{"formula": "amorphous InGaZnO4", "case": "O atom (bonded to 1 In and 2 Ga; 2.30 Å from the defect) at interstitial H (charge -1; as a hydroxyl; nearest metals Ga at 2.4 Å, Ga at 2.5 Å, Zn at 2.8 Å, Ga at 2.9 Å and Ga at 3.1 Å)", "xc": "LAK on r2SCAN geometries", "remark": "such values missed their lab check; a learned potential made the glass; metals trap two of the electrons, and in HSE06 such forms are almost never as stable as charge +1", "quadrupole coupling C_Q of ¹⁷O [MHz]": 4.09}
{"formula": "amorphous In-Ga-Zn-O (In:Ga:Zn = 1:3:2)", "case": "O atom (bonded to 1 In and 2 Zn; 3.87 Å from the defect) at interstitial H (charge -1; as a hydroxyl; nearest metals Zn at 2.6 Å, In at 2.6 Å, In at 2.7 Å, Ga at 3.0 Å and Ga at 3.1 Å)", "xc": "LAK on r2SCAN geometries", "remark": "such values missed their lab check; a learned potential made the glass; metals trap two of the electrons, and in HSE06 such forms are almost never as stable as charge +1", "quadrupole coupling C_Q of ¹⁷O [MHz]": 3.71}